Simulation summary

formula; symmetry; system; method; unit cell dimension a [Å]; unit-cell parameter c [Å]; average distance from the dopant site to its 7 nearest neighbors [Å]; volume change per atom [%]
copper chromium disulfide; No. 160; cobalt-on-chromium substitution, 25% Co doping, +3% biaxial strain in the (0001) plane; GGA-PBEsol; 3.565; 17.48; 2.376; -1.635